Computed values

revTPSS run on Cd3Hg2STe4 in Cm (remark: doubtful: it includes the strain energy of another functional's geometry) finished: energy of mixing from Hg5STe4 and Cd5STe4 in the Imm2 structure = 6.744 meV/atom